Computed values

Within r2SCAN, Ag₂S₃ (space group Fdd2) is found to have a formation energy of 0.00 eV per atom. Within r2SCAN, GdCo₂Ni₂B (space group Cmm2) is found to have a shear modulus of 69 GPa and a Young's modulus of 182 GPa. Within r2SCAN, Ti₃GeN₂ (space group P6₃/mmc) is found to have an elongation of the equilibrium shape of 1.47, a flatness of the equilibrium shape of 1, a share of the equilibrium shape on its main form of face of 37 %, a mean surface energy of the equilibrium shape of 1.827 J/m², a formation energy of a 5 nm particle of -1.335 eV per atom and a sphericity of the equilibrium shape of 0.93. LiCaGaN2 (space group P21/c) was studied in HSE06, where its calculated least direct gap equals 3.50 eV and its calculated band gap with spin-orbit coupling equals 3.49 eV. Within r2SCAN, Cu₈Mg₄Ge₄SbTe₁₅(101) surface (space group Cm) is found to have a surface energy of 0.40 J/m². Ba3Lu2O6 (space group I4/mmm) was studied in r2SCAN+rVV10, where its calculated least direct gap equals 2.85 eV. LuCuO₃ (space group Pnma) was studied in HSE06, where its volume equals 11.0 Å³ per atom. YRuIn5 (space group P4/mmm) was studied in r2SCAN, where its magnetic moment equals 0.00 μB per atom. Sn₂Te₃ (space group R3̄m) was studied in vdW-DF3-opt2, where its volume equals 31.4 Å³ per atom. Within r2SCAN+rVV10, against HSE06's band edges, Fe on In's site in CdInPSe (space group R3m) is found to have a defect's acceptor level, above the valence-band top of 1.15 eV and a defect's deepest level, from the nearer band edge of 0.21 eV. Within r2SCAN, Ti₃GeO (space group Cmcm) is found to have a volume of 13.3 Å³ per atom. Sb8Te9 (space group R-3m) was studied in r2SCAN, where its density equals 6.13 g/cm³, its energy above competing phases equals -2 meV/atom and its cohesive energy equals 2.51 eV/atom. Within r2SCAN, Zr₄CN₃ (space group C2/m) is found to have a bulk modulus of 254 GPa. Within a search for surface states (r2SCAN), GaAl₂N₃ (space group Cm) is found to have a calculated gap at the face of 2.81 eV. Within r2SCAN, LiSb₃O₈ (space group C2/c) is found to have a density of 6.19 g/cm³ and a cohesive energy of 4.30 eV/atom. KIn₄Cl₅ (space group Immm) was studied in HSE06, where its calculated least direct gap equals 2.55 eV, its calculated band gap with spin-orbit coupling equals 2.53 eV, its density equals 3.36 g/cm³ and its energy above competing phases equals 60 meV/atom. Within r2SCAN+rVV10, CdSnF6 (space group R-3) is found to have a density of 5.05 g/cm³ and a cohesive energy of 3.94 eV/atom. BaTe₂O₆ (space group Cmcm) was studied in PBEsol, where its density equals 6.15 g/cm³ and its energy above competing phases equals -5 meV/atom. Within r2SCAN, LaCuIn(101̄0) surface (space group P6̄2m) is found to have a surface energy of 1.12 J/m². Ir₃Ge₂ (space group Cmcm) was studied in r2SCAN, where its density equals 16.09 g/cm³, its energy above competing phases equals 82 meV/atom, its cohesive energy equals 6.01 eV/atom and its states at Fermi level equals 0.30 per eV per atom. Within RPBE, Pd₈Ge(100) surface (space group I4/mmm) is found to have a work function of 4.69 eV. Within r2SCAN, ordered BeCd₀.₈₇₅Zn₀.₁₂₅Sn₂P₄(110) surface (space group P4̄) is found to have a surface energy of 0.82 J/m². Within the study of doping limits (r2SCAN, against HSE06's band edges), 8H-SiC is found to have a n-type doping limit below the conduction-band bottom of -1.82 eV and a p-type doping limit above the valence-band top of -0.64 eV. Within the study of a defect (r2SCAN, against HSE06's band edges), substitutional B on the Si site (B_Si) in ordered Ge₀.₅Si₀.₅S₂ (space group I4̄) is found to have a dopant's formation energy in mid-gap of 0.60 eV.